1. ordered Sr0.25Ca0.75Zn2 (P3m1): HSE D(E) averaged from about 0.4 eV below to about 0.4 eV above E_F 0.378 states/eV per atom
2. AgSnF6 (P-1): GGA-PBEsol D(E) averaged from about 0.4 eV below to about 0.4 eV above E_F 0.422 states/eV per atom